First-principles data

1. TaWTe4 [P-6m2], neutral Ta-on-W antisite, 24-atom cell, from the pure elements: WC (remark: doubtful: it includes the strain energy of another functional's geometry) ΔE_f -0.80 eV
2. Hf4TaC5 [I4/m], neutral C vacancy (next to 4 Hf and 2 Ta), 30-atom cell, from the pure elements: GGA-PBEsol ΔE_f 1.08 eV
3. ZrHfCd₂O₆ [R3, No. 146], neutral Zr-on-Cd antisite (ZrCd) (site 2 of 2), 30-atom cell, from the pure elements: r²SCAN (remark: doubtful: it includes the strain energy of another functional's geometry) ΔE_f -3.20 eV
4. GeSi₂ [P3m1, No. 156], neutral Si-site vacancy (VSi) (site 5 of 8), 48-atom cell, Ge-rich: PET-MAD-S 1.6 (machine-learned potential) ΔE_f 3.59 eV
5. Ge₂Si [Pmn2₁, No. 31], neutral Si-on-Ge antisite (SiGe) (next to 4 Ge), 24-atom cell, Ge-rich: r²SCAN (remark: doubtful) ΔE_f -0.04 eV
6. Nb₂HfCN₂ [P3̄m1, No. 164], neutral Hf-site vacancy (VHf), 24-atom cell, from the pure elements: GGA-PBEsol ΔE_f 2.44 eV
7. ZnMgO₂ [C2/m, No. 12], neutral Zn-site vacancy (VZn), 48-atom cell, from the pure elements: DFT-LDA (remark: doubtful: it includes the strain energy of another functional's geometry) ΔE_f 5.49 eV
8. Mg₂AsI [P3m1, No. 156], neutral I-site vacancy (VI), 36-atom cell, from the pure elements: GGA-PBEsol ΔE_f 3.35 eV
9. AlAg [R3̄m, No. 166], neutral Al-site vacancy (VAl), 32-atom cell, Al-rich: DFT-LDA (remark: doubtful: it includes the strain energy of another functional's geometry) ΔE_f 0.99 eV
10. NbTaLi₂O₆ [R3, No. 146], neutral Li-site vacancy (VLi) (site 2 of 2), 40-atom cell, from the pure elements: GGA-PBEsol ΔE_f 5.16 eV
11. Y2Sc3AlN6 [P3m1], neutral Y-on-Sc antisite (site 3 of 3), 36-atom cell, from the pure elements: RPBE (remark: doubtful: it includes the strain energy of another functional's geometry) ΔE_f 1.17 eV
12. YSc2Al2N5 [R3m], neutral Al vacancy (site 1 of 2), 40-atom cell, from the pure elements: SevenNet-0 (machine-learned potential) ΔE_f 6.50 eV
13. Nb₂HfSnS₈ [P3m1, No. 156], neutral Nb interstitial (Nbᵢ), 48-atom cell, from the pure elements: rev-vdW-DF2 (remark: doubtful: it includes the strain energy of another functional's geometry) ΔE_f -1.14 eV
14. WRb₂Cl₆ [Fm3̄m, No. 225], neutral W-site vacancy (VW), 36-atom cell, from the pure elements: LAK (remark: doubtful: it includes the strain energy of another functional's geometry) ΔE_f 2.40 eV
15. willemite-II Si₃N₄ [I4̄3d, No. 220], neutral N-site vacancy (VN), 28-atom cell, Si-rich: PET-OMat-S (machine-learned potential) ΔE_f 2.67 eV
16. NaLuSSe [I4₁md, No. 109], neutral S-site vacancy (VS), 32-atom cell, from the pure elements: MACE-MPA-0 (machine-learned potential) ΔE_f 4.34 eV
17. Hf4CN3 [Pm-3m], neutral N-on-C antisite, 32-atom cell, from the pure elements: GGA-PBE ΔE_f -1.22 eV
18. PdPtCo₂Si₄ [Pm, No. 6], neutral Si-on-Pd antisite (SiPd), 32-atom cell, from the pure elements: GGA-PBE (remark: doubtful: it includes the strain energy of another functional's geometry) ΔE_f 2.15 eV
19. δ′-NbN [P63/mmc], neutral N vacancy, 36-atom cell, N-rich: r²SCAN (remark: doubtful: it includes the strain energy of another functional's geometry) ΔE_f 2.81 eV
20. GaSrLi₃Te₄ [P4̄3m, No. 215], neutral Ga-on-Te antisite (GaTe), 36-atom cell, from the pure elements: PET-OMat-S (machine-learned potential) ΔE_f 1.96 eV
21. PdAu3 [I4/mmm], neutral Au vacancy (site 1 of 2), 32-atom cell, Au-rich: GGA-PBEsol ΔE_f 1.16 eV
22. ZrCl₃ [P6₃/mcm, No. 193], neutral Zr interstitial (Zrᵢ), 24-atom cell, Zr-rich: PBE+D3(BJ) ΔE_f 1.62 eV
23. Pd₃Lu [Pm3̄m, No. 221], neutral Pd-site vacancy (VPd), 32-atom cell, Lu-rich: MACE-MPA-0 (machine-learned potential) ΔE_f 0.44 eV
24. TaW7N8 [Pm], neutral N vacancy (site 8 of 8), 32-atom cell, from the pure elements: AM05 (remark: doubtful: it includes the strain energy of another functional's geometry) ΔE_f 1.14 eV
25. W₂NbCN₂ [C2, No. 5], neutral N interstitial (Nᵢ), 24-atom cell, from the pure elements: r2SCAN+D3(BJ)-ATM+SOC (remark: doubtful: it includes the strain energy of another functional's geometry) ΔE_f 4.59 eV
26. orthorhombic PtSi [Pnma], neutral Pt vacancy, 32-atom cell, Si-rich: GGA-PBEsol ΔE_f 0.38 eV
27. BaPd₂SbBi [Pmm2, No. 25], neutral Bi-site vacancy (VBi) (4-fold site), 30-atom cell, from the pure elements: GGA-PBE ΔE_f 1.12 eV
28. MoCrN₂ [P3m1, No. 156], neutral N-site vacancy (VN) (site 4 of 4), 32-atom cell, from the pure elements: GGA-PBE (remark: doubtful: it includes the strain energy of another functional's geometry) ΔE_f 0.98 eV
29. Al₂GaInO₆ [R3, No. 146], neutral O interstitial (Oᵢ), 40-atom cell, from the pure elements: SevenNet-0 (machine-learned potential) ΔE_f 2.28 eV
30. Pt₃S₂Se₄ [P3̄m1, No. 164], neutral S-on-Se antisite (SSe) (site 2 of 2), 36-atom cell, from the pure elements: PBE+D3(BJ) ΔE_f -0.14 eV
31. GaAl4P5 [Imm2], neutral Al vacancy (site 1 of 2), 30-atom cell, from the pure elements: PBEsol+D3 (remark: doubtful: it includes the strain energy of another functional's geometry) ΔE_f 5.10 eV
32. Cd₃ZnS₄ [Cm, No. 8], neutral S-on-Cd antisite (SCd) (site 2 of 3), 32-atom cell, from the pure elements: SevenNet-0 (machine-learned potential) ΔE_f 2.77 eV